KBaMnFeVO5(PO4) in C2/m by r2SCAN+U -> theoretical E_g 1.80 eV
NaLaRe2O6 in Pmc21 by HSE06 -> theoretical E_g 2.33 eV